Simulation summary

[DFT-r2SCAN] amorphous In-Ga-Zn oxide (In:Ga:Zn = 2:1:2), O atom (neighbours Ga at 1.93 Å (which has 4 O), In at 2.20 Å (4 O), In at 2.31 Å (6 O), In at 2.35 Å (6 O); 2.48 Å from the defect) at an O vacancy with one H 3.6 Å away (charge 0; as H on metal; the missing O was bonded to 1 In, 1 Ga and 1 Zn; the metals nearest to the vacant site are In at 1.9 Å, In at 2.0 Å, In at 2.1 Å, In at 3.3 Å and In at 3.8 Å) (remark: a learned potential made the glass; this form is never the stable one in HSE06): s-orbital spin population in the atom's PAW sphere = 0.006 electrons, on-site p spin magnetisation within the PAW radius = 0.053 electrons
[HISS] substitutional C on an O site with added H near the amorphous SiO2/amorphous InGaZnO4 interface, 1.2 Å into the amorphous SiO2 from interface 1 (remark: one site in one model; includes a wider rearrangement of the stack; not checked against measurements): binding energy of H relative to a free H atom (positive if bound), Fermi level at the CBM of amorphous InGaZnO4 = 4.52 eV